Computed values

tetragonal (P42/nmc) ZrO2 with N on 3.12% of the anion sites and F on 3.12% of the anion sites, σ = 0, Zr32O60N2F2 supercell / GGA-PBEsol (remark: not checked against measurements) / shortest edge of the pseudocubic cell 5.080 Å / middle edge of the pseudocubic cell 5.080 Å / longest edge of the pseudocubic cell 5.187 Å
antipolar Pbca phase of HfO2 with Bi substituted on 12.5% of the cation sites and 3.12% of the O sites vacant for charge compensation, zero pressure, one Hf28Bi4O62 SQS / GGA-PBEsol (remark: not checked against measurements) / shortest edge of the pseudocubic cell 5.073 Å / middle edge of the pseudocubic cell 5.117 Å / longest edge of the pseudocubic cell 5.252 Å
polar o-phase (Pca21) HfO2 containing uncompensated O vacancies at a site concentration of 1.56%, coherent with the polar phase's (111) plane at +2% biaxial strain, in its own energetically preferred orientation, Hf32O63 simulation cell / r2SCAN+rVV10 (remark: not checked against measurements) / shortest edge of the pseudocubic cell 5.060 Å / middle edge of the pseudocubic cell 5.070 Å / longest edge of the pseudocubic cell 5.276 Å
non-polar orthorhombic (Pbcn) Hf0.75Zr0.25O2, stress-free, one quasi-random Hf24Zr8O64 cell / LDA / shortest edge of the pseudocubic cell 4.907 Å / middle edge of the pseudocubic cell 5.146 Å / longest edge of the pseudocubic cell 5.629 Å
monoclinic (P21/c) HfO2 with Ti on 6.25% of the cation sites, stress-free, one quasi-random Hf30Ti2O64 cell / HSE (remark: not checked against measurements) / shortest edge of the pseudocubic cell 5.109 Å / middle edge of the pseudocubic cell 5.154 Å / longest edge of the pseudocubic cell 5.293 Å
scandium and tantalum co-doped ZrO2, antipolar orthorhombic phase (Pbca), at 12.5% and 12.5% of cation sites, respectively, zero pressure, one Zr24Sc4Ta4O64 SQS / GGA-PBEsol (remark: not checked against measurements) / shortest edge of the pseudocubic cell 4.990 Å / middle edge of the pseudocubic cell 5.047 Å / longest edge of the pseudocubic cell 5.218 Å
P42/nmc-phase Hf0.5Zr0.5O2 with 12.5% Gd and 6.25% Ce cation substitution, compensated by vacancies on 3.12% of the O sites, zero pressure, one Hf13Zr13Gd4Ce2O62 SQS / r²SCAN (remark: not checked against measurements; the tetragonal cell is distorted, and is tetragonal only on average; nearer to cubic than to tetragonal) / shortest edge of the pseudocubic cell 5.156 Å / middle edge of the pseudocubic cell 5.175 Å / longest edge of the pseudocubic cell 5.178 Å
polar Pca2₁ phase of HfO2 with 6.25 cat.% Si, epitaxial constraint: polar phase (111), biaxial strain +2%, orientation of lowest energy for this phase, 1 SQS, Hf30Si2O64 / GGA-PBEsol (remark: not checked against measurements; the best-oriented polar phase is strongly distorted) / shortest edge of the pseudocubic cell 5.023 Å / middle edge of the pseudocubic cell 5.036 Å / longest edge of the pseudocubic cell 5.309 Å